When gaseous Mg(OH)(dmap) (name: (1-dimethylamino-2-propoxo)(hydroxo)magnesium) is calculated with ωB97X-D3(BJ), the distance from the Mg centre to the nearest ligand O atom is 1.807 Å, the maximum centre-to-ligand Mg–O distance is 1.861 Å, the Mg–N interatomic distance is 2.139 Å, the minimum bond angle θ(N–Mg–O) is 87 deg, the max. bond angle N-Mg-O is 113 deg and the angle O-Mg-O is 160 deg.